crystal  symmetry  case  observed  functional  remark  result
Al2P3Sc  P-6m2, No. 187  -  -  PBEsol  -  volume 16.7 Å³ per atom
HfTiSi4  Amm2  (010) surface, 5.4 Å film  -  PBE  -  density of states within about 0.2 eV of the Fermi level 0.812 states/eV per atom
AuFePd6  P4/mmm, No. 123  substitutional Zn on the Au site (Zn_Au), 1 out of 4  -  PET-OMat-S (machine-learned potential)  -  substitution energy -0.95 eV
covellite CuS  P63/mmc  -  -  revTPSS  -  density of states within about 0.4 eV of the Fermi level 0.315 states/eV per atom
beta-CSi  -  neutral Si vacancy (V_Si), 54-atom supercell, Si-rich conditions  -  SCAN  doubtful: it includes the strain energy of another functional's geometry  formation energy 7.68 eV
TaWMoN3  Pmn21  neutral Ta vacancy, 24-atom cell  -  PBEsol  -  mean outward shift of the defect site's first shell of neighbours 0.072 Å; largest shift of a host atom 0.096 Å
Pd  Fm-3m, No. 225  -  longitudinal speed of sound 4.57 km/s (ultrasonic), transverse speed of sound 1900 m/s (fcc), Debye temperature 275 K  PBEsol  -  longitudinal speed of sound in a polycrystal 4.750 km/s; transverse speed of sound in a polycrystal 2.061 km/s; elastic Debye temperature 284.0 K
rock salt SbY  -  neutral Sb vacancy (V_Sb), 32-atom supercell  -  PBEsol  -  mean outward shift of the defect site's first shell of neighbours 0.032 Å; largest shift of a host atom 0.032 Å
NiRu3  Pm-3m  -  -  PBEsol  -  energy of mixing from Ni and Ru in the Fm-3m structure 105.8 meV/atom; Poisson's ratio (Hill average) 0.275; longitudinal speed of sound in a polycrystal 6.723 km/s; transverse speed of sound in a polycrystal 3.748 km/s; elastic Debye temperature 532.9 K
BiSbSeTe2  R3m  sheet, 3 layers  -  PBE+D3(BJ)  -  cleavage energy 0.51 J/m²
AlN  P-6m2, No. 187  two-dimensional (2D) nanosheet, 3-layer-thick film  -  rVV10  -  cleavage energy 0.58 J/m²
HfZr3O8  Immm  neutral O vacancy (site 1 of 3), 24-atom cell  -  HSE06@PBE  -  calculated widest gap near the Fermi level 3.421 eV; calculated gap between filled and empty levels 1.559 eV